| compound | symmetry | system | theory | remark | result |
|---|---|---|---|---|---|
| KInClBr | #99 | +1% (100) biaxial strain | DFT-PBEsol | - | theoretical smallest direct gap 2.738 eV |
| Mn3Co3AsP2 | #189 | - | DFT-PBE | - | mean atomic volume 11.9 A^3/atom |
| ZnSnS2 | #99 | under an applied pressure of 1 GPa | DFT (LDA) | - | average band velocity magnitude at EF 5.389 10⁵ m/s |
| NiCuSn2 | #58 | - | DFT-PBE | - | mean atomic volume 18.3 A^3/atom |
| PtCoPd | #44 | - | EAM (force field) | without LO-TO splitting | highest Γ-point phonon frequency 226 1/cm |
| Pb2SSe | #166 | (11-20) biaxial strain, ε∥ = +3%, ε⊥ = 0 | DFT-PBE | - | lowest zone-center optical phonon frequency (negative if imaginary) -57.57 1/cm |
| SnSSe | #164 | - | PBE+D3(BJ) | - | electronic DOS in a window of about ±0.2 eV centered on the Fermi energy 0.439 states/eV per atom |
| L21 Co2MnSi | - | - | DFT-PBE | - | electronic DOS in a window of about ±0.2 eV centered on the Fermi energy 0.311 states/eV per atom; average band velocity magnitude at EF 5.070 10⁵ m/s; spin polarisation near the Fermi level 99.87 %; isotropic shear modulus μ (Hill approximation) 109.5 GPa; Young's modulus (Voigt–Reuss–Hill average) 281.9 GPa; C11 317.0 GPa |